{"formula": "bare Mo(110)", "case": "ordered monolayer of the alkyne C20H38 (R-C≡CH → RCC* + ½ H2, R = octadecyl), 3.58 molecules per nm², 1 per cell", "xc": "optB88-vdW on rev-vdW-DF2 geometries", "remark": "not checked against measurements; noisy by about 0.05 eV", "work function of the uncoated surface [eV]": 4.85}
{"formula": "trimolybdenum silicide (Mo3Si)", "sg": "Pm-3n", "case": "at stoichiometry", "xc": "RPBE + transition-state theory with r2SCAN vibrations", "remark": "the same calculation in r2SCAN missed its lab check on diffusion in compounds; a lower path may exist", "Arrhenius activation energy at 300 °C of the net-transport (not tracer) diffusivity of whole formula units [eV]": 4.88, "log10 of the net-transport (not tracer) diffusivity of whole formula units in cm²/s at 100 °C": -64.7, "log10 of the net-transport (not tracer) diffusivity of whole formula units in cm²/s at 300 °C": -41.7, "log10 of the net-transport (not tracer) diffusivity of whole formula units in cm²/s at 400 °C": -35.3}
{"formula": "a-InGaZnO4 at a low density of 5.53 g/cm³", "case": "O atom (bonded to 1 In and 3 Zn; 2.81 Å from the defect) at interstitial H (charge -1; as a hydroxyl; nearest metals Zn at 2.3 Å, Zn at 2.4 Å, Ga at 3.0 Å, In at 3.0 Å and Zn at 3.0 Å)", "xc": "DFT-r2SCAN", "remark": "such values missed their lab check; a learned potential made the glass; metals trap two of the electrons, and in HSE06 such forms are almost never as stable as charge +1; includes a lasting rearrangement of the glass; the sign means little, as η is near 1", "quadrupole coupling C_Q of ¹⁷O [MHz]": 3.56, "field-gradient asymmetry η": 0.90}
{"formula": "amorphous SiO2 surface bearing 4.1 OH groups per nm²", "case": "reaction O-H* + Ru(EtCp)(NC4H4) → O-Ru(EtCp)* + pyrrole (Ru(EtCp)(NC4H4) = (ethylcyclopentadienyl)(pyrrolyl)ruthenium) at a full inhibitor layer of bis(dimethylamino)dimethylsilane (bound by SiMe2(NMe2)2 + H* → SiC4H12N* + C2H7N; 2.1 per nm²), less one molecule per cell,, lateral cell area: 1.45 nm²", "xc": "ωB97M-V//r2SCAN+rVV10", "remark": "not checked against measurements; one patch of a glass that a learned potential made; the reference layer relaxed to a lower form; the slab has a lower form", "reaction energy (from the separated reactants to the adsorbed products) [eV]": 0.04, "reaction energy (from the separated reactants to the separated products) [eV]": 1.19}